Q: What does DFT (PBEsol) give for TlLi2AsI6 (R-3, no. 148)?
A: The frequency of the lowest Γ-point optical mode (negative values denote imaginary frequencies) is 33.40 1/cm, the average high-frequency dielectric constant is 6.157 and the orientationally averaged refractive index in the long-wavelength limit is 2.481.

Task: estimate the MACE-MPA-0 (machine-learned potential) result for V4WNb (F-43m, no. 216) (on the lattice of MnWV4).
Answer: frequency of the lowest Γ-point optical mode (negative values denote imaginary frequencies) 152.7 1/cm